r2SCAN+rVV10 run on GeS2 with an amorphous structure, one H2O molecule (remark: not checked against measurements; a learned potential made the glass; in some cells a lower path may be missing, or what the saddle joins is unconfirmed, or the barrier is only a lower bound for its path, or one of the path's saddles is unconfirmed, so the barrier may be too low, or the top is approximate, as no saddle converged) finished: overall permeation barrier along the optimal minimum-energy path (MEP) through the glass, referenced to the isolated gas species (5-cell median) = -0.09 eV, activation energy for permeation with ZPE correction (peak of the most favourable route through the glass, measured from the free gas, median across 5 cells) = -0.02 eV, activation energy for diffusion, from the most stable site to the top of the easiest path through the glass (median of 5 cells) = 0.54 eV, median ZPE-corrected diffusion barrier over 5 cells, from the most stable site to the highest point of the easiest path through the amorphous network = 0.52 eV
PBE0-D3(BJ) on r2SCAN+rVV10 geometries run on GeO2 with an amorphous structure, one triplet O2 molecule, at one cell's bottleneck, in a ring of 11 Ge and 11 O atoms, centred 1.84 Å from the nearest atom of the undisturbed glass, closest contact O to O 2.43 Å (remark: not checked against measurements; a learned potential made the glass; the search can miss sites where the gas takes an electron or reacts; the barrier is only a lower bound for its path) finished: Ea for permeation (highest transition state on the easiest route through the glass vs. the free gas) = 1.22 eV, diffusion energy barrier ΔE_diff (top of the easiest pathway through the glass, with the lowest-energy site as zero) = 1.37 eV